[r²SCAN] Ba3Sc2Cu2O5S2 [I4/mmm]: hole effective mass (harmonic mean over directions) = 1.269 m_0
[r²SCAN] CaCd2S3 [C2/m, no. 12]: total (electronic + ionic) dielectric constant = 21.7
[LDA] CuCr4AlSe8 [F-43m], +2% uniaxial strain along [110], other dimensions held: max. atomic spin moment ms = 3.283 μB
[SevenNet-0 (machine-learned potential)] CuHgF5 [C2/m, no. 12]: atomic volume = 14.5 Å³ per atom
[r²SCAN] Ta [Im-3m, no. 229]: mass density = 16.56 g/cm³, mean nearest-neighbour distance = 2.867 angstrom, a = 3.311 angstrom, minimum distance from Ta to any other atom = 2.867 angstrom; vs experimental value: density 16.6 g/cm³ (bulk), a = 3.304 Å
[r²SCAN+rVV10] Mo4Te7Se [Cm, no. 8]: mean distance d_avg of the 6 nearest atoms from the Mo site = 2.700 angstrom
[SevenNet-l3i5 (machine-learned potential)] VSi2C3 [Cmc21], Cmc21 order with 56% unlike pairs: total energy minus that of the Cmc21 configuration in which 44% of pairs are unlike = 19.10 meV/atom
[r²SCAN] B3AlP4 [Amm2, no. 38]: bulk modulus B0 = 134 GPa
[LDA] Mo2VSe2Te4 [P3m1]: max. atomic spin moment ms = 0.791 μB
[HSE06+D3] Te2Se [R3m, no. 160], +2.4% (0001) biaxial strain: calculated bandgap energy = 0.51 eV
[PBEsol] KAgO2 [C2/m, no. 12] (remark: without LO-TO splitting): top zone-centre optical mode = 581 cm-1
[HSE06] MgC2 [P42/mnm, no. 136], +3% (100) biaxial strain (remark: doubtful): hole effective mass (harmonic mean over directions) = 1.925 m_0